DFT results

Crystal	Symmetry	System	Method	Result
SiS	Cmc21	at 300 K	r2SCAN+rVV10	κ-weighted median phonon group velocity for transport along the least conductive direction 1.7 km/s; median relaxation time of heat-carrying phonons along the lowest-κ direction 30 ps
NiAsO4	I41md	at 600 K	r2SCAN+U	median group speed of heat-carrying modes in the direction of best heat conduction 4.0 km/s; median lifetime of the phonons responsible for heat conduction along the easiest heat-flow direction 2.5 ps
rhombohedral K2Hf3OF12	R-3m, #166	for T = 300 K	r²SCAN	median group speed of heat-carrying modes in the direction of best heat conduction 2.0 km/s; median lifetime of the phonons responsible for heat conduction along the easiest heat-flow direction 5.3 ps
Ga2S3	Imm2	at 300 K	r²SCAN	κ-weighted median phonon group velocity for transport along the least conductive direction 1.7 km/s; median relaxation time of heat-carrying phonons along the lowest-κ direction 41 ps
monoclinic Cs2UO2Se2	C2/m, #12	for T = 300 K	r2SCAN+rVV10	κ-weighted median phonon group velocity for transport along the least conductive direction 1.0 km/s; median relaxation time of heat-carrying phonons along the lowest-κ direction 13 ps
hexagonal W-Ru compound WRu3	P-6m2, #187	for T = 600 K	r²SCAN	κ-weighted median phonon group velocity for transport along the least conductive direction 1.7 km/s; median relaxation time of heat-carrying phonons along the lowest-κ direction 5.7 ps
orthorhombic barium strontium manganese sulfide BaSrMnS3	Pnma, #62	for T = 300 K	r2SCAN+rVV10	κ-weighted median phonon group velocity for transport along the least conductive direction 1.7 km/s; median relaxation time of heat-carrying phonons along the lowest-κ direction 7.4 ps
monoclinic Fe(SeO4)F	C2/c, #15	for T = 300 K	r2SCAN+U	κ-weighted median phonon group velocity for transport along the least conductive direction 1.5 km/s; median relaxation time of heat-carrying phonons along the lowest-κ direction 3.7 ps
NiBr2	R-3m	at 300 K	r2SCAN+U+rVV10	κ-weighted median phonon group velocity for transport along the least conductive direction 1.2 km/s; median relaxation time of heat-carrying phonons along the lowest-κ direction 27 ps
MnPdO4	C2/m	at 300 K	r2SCAN+U+rVV10	κ-weighted median phonon group velocity for transport along the least conductive direction 1.2 km/s; median relaxation time of heat-carrying phonons along the lowest-κ direction 40 ps
orthorhombic BiCu2O2(AsO4)	Pnma, #62	for T = 600 K	r²SCAN	median group speed of heat-carrying modes in the direction of best heat conduction 1.5 km/s; median lifetime of the phonons responsible for heat conduction along the easiest heat-flow direction 1.6 ps
trigonal lanthanum copper zinc phosphide LaCuZnP2	P3m1, #156	for T = 300 K	r²SCAN	median group speed of heat-carrying modes in the direction of best heat conduction 1.9 km/s; median lifetime of the phonons responsible for heat conduction along the easiest heat-flow direction 13 ps
orthorhombic CaB2C6	Fmm2, #42	for T = 600 K	r²SCAN	median group speed of heat-carrying modes in the direction of best heat conduction 9.0 km/s; median lifetime of the phonons responsible for heat conduction along the easiest heat-flow direction 1.2 ps
orthorhombic lutetium copper oxide LuCuO3	Pnma, #62	for T = 300 K	r²SCAN	κ-weighted median phonon group velocity for transport along the least conductive direction 1.9 km/s; median relaxation time of heat-carrying phonons along the lowest-κ direction 15 ps
orthorhombic In2Ga3P3S3	Pmm2, #25	for T = 300 K	r²SCAN	median group speed of heat-carrying modes in the direction of best heat conduction 1.8 km/s; median lifetime of the phonons responsible for heat conduction along the easiest heat-flow direction 20 ps
Cs2Ag2ThSe4	C2/m	at 300 K	r2SCAN+rVV10	κ-weighted median phonon group velocity for transport along the least conductive direction 1.0 km/s; median relaxation time of heat-carrying phonons along the lowest-κ direction 16 ps